First-principles data

Task: estimate the PBEsol result for MnNi$_2$Co (I4/mmm, no. 139).
Answer: mean atomic volume 10.6 Å3/atom